DFT results

PBEsol gives tetragonal La5KS8 (#82) an E_form of -2.16 eV/atom.